formula	case	method	remark	result
otherwise H-covered Si(001)-2×1	band of the Si-Cl stretch of Cl bonded to Si (mixed with the motion of the slab's own bonds; one mode per cell) at the reacting site before the step Cl* + H* → HCl(g) (with both atoms from the first of two neighbouring top atoms that aren't dimerised (SiH-Cl and SiH-H); each site atom also has an outer H), 2.4 nm² cell	DFT (PBEsol)	-	ν̃_harm 521 cm⁻¹
2H-AlN	C–vacancy complex (C_N–V_N), charge -1, spin 1/2, about Cs symmetry, nucleus: N with 4 Al at 1.87 to 1.90 Å, 1.9 Å from the atom with the most spin, mean of 2 alike	DD-PBE0 on HSE06 geometries	-	¹⁴N isotropic hyperfine coupling constant 15.2 MHz; dipolar hyperfine coupling T of ¹⁴N (A∥ = A_iso + 2T) 1.53 MHz; e²Qq/h (¹⁴N) -0.13 MHz; atomic spin population (Voronoi partitioning) 0.034 electrons
bare Cu(111)	trichloro(cyclopentadienyl)hafnium adsorbed on a full inhibitor layer of butanethiol (bound by BuSH → C4H9S* + ½ H2; 6.1 per nm²), less one molecule per cell,, 1.48 nm² cell, gas at 10 Pa	transition-state theory on r2SCAN+rVV10	not checked against measurements; with estimated vibrations	log10 θeq of the intact molecule at 250 °C, neglecting reactions -9.2
amorphous In-Ga-Zn-O (In:Ga:Zn = 2:1:3)	Zn atom (bonded to 5 O; to 4 O without the defect; 3.70 Å from the defect) at an O vacancy (charge 0; the missing O was bonded to 1 In and 2 Zn; nearest metals In at 1.2 Å, Zn at 2.3 Å, Zn at 2.4 Å, In at 3.0 Å and Zn at 3.1 Å)	r2SCAN meta-GGA	not checked against measurements; a learned potential made the glass; includes a lasting rearrangement of the glass; with the core hole its sign may differ	initial-state Zn 1s core-level binding energy shift relative to the Zn average in the defect-free film 0.05 eV; Zn 1s BE shift (initial state only, same atom, defective minus pristine) 0.09 eV